Calculated properties

[r2SCAN] WTaHf3Si3N (space group P-31m), (21-30) surface plane: surface energy γ = 2.35 J/m^2
[r2SCAN] Ti3Au2C2 (space group R-3m): formation enthalpy = -0.74 eV atom⁻¹